Computed values

With DFT-r2SCAN, we obtain for Tl2Sb2TeSe3 (space group Cm, monoclinic) a V/N of 30.2 Å³ per atom.
With isotropic Eliashberg theory in PBEsol, we obtain for CaCuIn2 (space group Cmcm) an isotropic Eliashberg Tc of 0.0 K.
Calculations on BiHfSbO6 (space group P312, trigonal) with r²SCAN, of the electrons alone, at long wavelengths yield an index of refraction (n) of 2.180 and a refractive index anisotropy (Δn) of 0.068.
Calculations on perovskite NaCoF3 with r²SCAN+U yield a largest site-resolved magnetic moment of 2.64 μB, a magnetisation μ0M of 0.00 T and an energy advantage of parallel spin alignment over the best alternative arrangement of -30 meV per magnetic atom. In the lab, it shows an ordered moment of 3.4 μB (for Co, 4.2 K).
Calculations on Ho3AlC (space group Pm-3m) with DFT-r2SCAN (remark: 4f levels left out) yield a calculated Eg of 0.00 eV.
With PBE, from the optical spectrum, we obtain for PdPo2 (space group P-3m1, trigonal) (wavelength: 633, thickness: 10) a Drude plasma frequency of 5.57 eV.
Calculations on LiSr2CuAs2 (space group P-6m2, hexagonal) with r²SCAN+rVV10 yield a magnetic moment of 0.00 Bohr magnetons per atom.
Calculations on rutile-type zirconium dioxide with DD-r²SCANH with spin-orbit coupling yield a calculated Eg of 6.05 eV. Measurements on ZrO2 (phase not stated) find a band gap of 5.8 eV.